When SiH$_{2}$I$_{2}$ on I-covered, Si-terminated TiSi$_{2}$(111) (C54 phase, I coverage 5.9 nm⁻²) (surface cell area 1.36 nm²) is calculated with rev-vdW-DF2 (remark: the layer has a lower arrangement that the search missed), the net charge of the adsorbed species by Bader analysis is 0.02 e, the change in surface work function after adsorption is -0.15 eV and the highest harmonic wavenumber of the adsorbate is 2196 cm⁻¹.

We ran PBEsol ΔSCF on r2SCAN+rVV10 geometries on a C atom (in a molecule with no bond to the surface; bonded to 2 H, N and C; one of 2 alike) of intact adsorbed trimethyl(pyrrolidino)silane on Ru(0001)-(1×1)-H with H in all fcc hollows (adsorption density 0.99 nm⁻²) (remark: its lab check passed, but had no case like this; the hole is probably overscreened in this small cell) and found that its C 1s core-level binding energy relative to E$_{F}$ (calibrated against one experimental peak) is 285.00 eV.